RPBE predicts that V_O near the interfaces of SiO₂ on polar-terminated Al₀.₂₅Ga₀.₇₅N (5.9 Å into the amorphous SiO2 from interface 1, the metal face, (0001), of Al0.25Ga0.75N against SiO2, total charge 0, reaction: among the atoms of Si-Si + H2, a step that breaks H-H and forms Si-H and Si-H) (remark: one path at one site in one model; a more direct path may be much lower; may include a change elsewhere in the stack; not checked against measurements) has an apparent activation energy relative to the separated neutral site and gas-phase H₂ of 2.20 eV.